* 4-cation-layer unsupported (001) slab of anatase TiO2 (space group I41/amd), clean slab: r2SCAN on r2SCAN+rVV10 geometries (remark: not checked against measurements; these methods wrongly put other TiO2 phases below rutile) energy relative to the bulk rutile (P42/mnm) phase 481.2 meV per cation, energy of the crystal that it was cut from relative to the bulk rutile (P42/mnm) phase -42.5 meV per cation